DFT results

- Sc$_{2}$In$_{2}$C (R$\bar{3}$m, No. 166): r2SCAN+rVV10 DOS within ~0.2 eV of E$_{F}$ 0.440 states/eV per atom
- W$_{3}$MoRu$_{2}$ (P4/mmm, No. 123): DFT (PBEsol) DOS within ~0.2 eV of E$_{F}$ 1.131 states/eV per atom, Drude ħω_p (rms average over x, y and z) 5.480 eV, in-plane Drude plasma frequency 5.345 eV, ω$_{p}$ ∥ c 5.741 eV, ⟨ρλ⟩ (orientational average) 7.245 10⁻¹⁶ Ω m², bulk resistivity × MFP, basal plane 7.061 10⁻¹⁶ Ω m²
- La$_{3}$Zn$_{2}$Sn (P4/mmm, No. 123): SG4 DOS within ~0.2 eV of E$_{F}$ 0.915 states/eV per atom
- Nb$_{2}$RhSi$_{2}$ (P4/mbm, No. 127): OFR2 DOS within ~0.2 eV of E$_{F}$ 0.627 states/eV per atom
- AuAs (P$\bar{3}$m1, No. 164): hybrid DFT (HSE06) DOS within ~0.2 eV of E$_{F}$ 0.335 states/eV per atom
- Ti$_{2}$In (Cmcm, No. 63), -2.25% (001) biaxial strain: MS-PBEl DOS within ~0.2 eV of E$_{F}$ 0.817 states/eV per atom, E$_{strain}$ 16.60 meV per atom, average in-plane stress (σ$_{xx}$ + σ$_{yy}$)/2 (tensile > 0) -6.533 GPa
- SbO$_{2}$At (Cmcm, No. 63), +2% (001) biaxial strain: HSE06+D3(BJ) DOS within ~0.2 eV of E$_{F}$ 0.193 states/eV per atom, E$_{strain}$ 10.63 meV per atom, average in-plane stress (σ$_{xx}$ + σ$_{yy}$)/2 (tensile > 0) 4.250 GPa
- Mg3Sc3Pt2 (P-62m): hybrid DFT (HSE06) (remark: doubtful) DOS within ~0.2 eV of E$_{F}$ 0.434 states/eV per atom
- W$_{2}$Nb$_{5}$ (R$\bar{3}$m, No. 166): hybrid DFT (HSE06) DOS within ~0.2 eV of E$_{F}$ 0.891 states/eV per atom
- Mg$_{2}$Zr$_{2}$Ag (I4/mmm, No. 139): hybrid DFT (HSE06) DOS within ~0.2 eV of E$_{F}$ 0.446 states/eV per atom
- PtSi$_{4}$C$_{4}$Sn (P3m1, No. 156), +1.5% (11$\bar{2}$0) biaxial strain, out-of-plane dimension fixed: DFT (LDA) DOS within ~0.2 eV of E$_{F}$ 0.150 states/eV per atom
- AgNi$_{2}$Cu$_{3}$ (P6/mmm, No. 191): hybrid DFT (HSE06) (remark: doubtful: the k-mesh, or the interpolation on it, may be too coarse) DOS within ~0.2 eV of E$_{F}$ 0.326 states/eV per atom
- CaCo2SiSn (I4mm): HISS DOS within ~0.2 eV of E$_{F}$ 0.207 states/eV per atom
- TaSi (Pnma), +1% uniaxial strain along [001]: OFR2 DOS within ~0.2 eV of E$_{F}$ 0.501 states/eV per atom, E$_{strain}$ 1.508 meV per atom, σ (uniaxial, tension positive) 3.270 GPa
- CuAl$_{3}$ (Pm$\bar{3}$m, No. 221): r2SCAN+rVV10 DOS within ~0.2 eV of E$_{F}$ 0.343 states/eV per atom, mean carrier speed at the Fermi energy 12.45 10⁵ m/s, Drude ħω_p (rms average over x, y and z) 10.69 eV, ⟨ρλ⟩ (orientational average) 6.035 10⁻¹⁶ Ω m²
- V$_{5}$Mo$_{2}$ (I4/mmm, No. 139), at 5 gigapascals: TPSS DOS within ~0.2 eV of E$_{F}$ 1.182 states/eV per atom
- Sc2TiZn (P4/mmm): r2SCAN+rVV10 DOS within ~0.2 eV of E$_{F}$ 0.876 states/eV per atom, mean carrier speed at the Fermi energy 2.355 10⁵ m/s
- Ta$_{2}$Nb$_{2}$VN$_{5}$ (P$\bar{6}$m2, No. 187): DFT (LDA) DOS within ~0.2 eV of E$_{F}$ 0.115 states/eV per atom
- W$_{3}$N$_{2}$ (R$\bar{3}$m, No. 166): DFT (PBEsol) DOS within ~0.2 eV of E$_{F}$ 0.493 states/eV per atom, Drude ħω_p (rms average over x, y and z) 6.878 eV, in-plane Drude plasma frequency 8.253 eV, ω$_{p}$ ∥ c 2.389 eV, ⟨ρλ⟩ (orientational average) 7.838 10⁻¹⁶ Ω m², bulk resistivity × MFP, basal plane 5.643 10⁻¹⁶ Ω m²
- HfRu$_{2}$B$_{2}$ (I4/mmm, No. 139): DFT (r2SCAN) DOS within ~0.2 eV of E$_{F}$ 0.570 states/eV per atom
- Sn$_{3}$Si$_{6}$C (Imm2, No. 44), at 1 gigapascals: hybrid DFT (HSE06) DOS within ~0.2 eV of E$_{F}$ 0.091 states/eV per atom
- ZrPtSn (P-62m): HSEsol (remark: doubtful: the average over energy may be far from the value at the Fermi level itself, and can even change the other way) DOS within ~0.2 eV of E$_{F}$ 0.428 states/eV per atom
- GaB$_{4}$N$_{3}$P$_{2}$ (Cm, No. 8): DFT (r2SCAN) DOS within ~0.2 eV of E$_{F}$ 0.108 states/eV per atom
- HfZrS$_{3}$Te (P3m1, No. 156), +1.5% (0001) biaxial strain: optB86b-vdW DOS within ~0.2 eV of E$_{F}$ 0.232 states/eV per atom, E$_{strain}$ 3.553 meV per atom, average in-plane stress (σ$_{xx}$ + σ$_{yy}$)/2 (tensile > 0) 1.720 GPa